Computed values

Q: What does r²SCAN give for substitutional Fe on the Zn site at a perfect screw dislocation in Se1 Zn1 [F-43m, No. 216] (Burgers vector 1/2⟨110⟩, line along ⟨110⟩, lowest core structure found, one defect per 16.0 Å of line)?
A: The nearest-neighbor distance of Fe in bulk, q = 0 is 2.46 Å, the Löwdin partial charge of Fe in the bulk for the 0 charge state is 1.00 e, the Hirshfeld magnetic moment of Fe in the bulk in charge state 0 is 3.48 Bohr magnetons and the ΔV_rel (bulk, q = 0) is 0.8 Å³.